Calculations on orthorhombic CrCuBaS3 (space group #63) with r²SCAN yield a modulus of rigidity (G) of 39.9 GPa, a Young's modulus (Y) of 100 GPa, a Poisson's coefficient ν of 0.26, a mass density of 4.82 g/cm^3, a B of 68.3 GPa and a universal anisotropy factor AU of 0.29.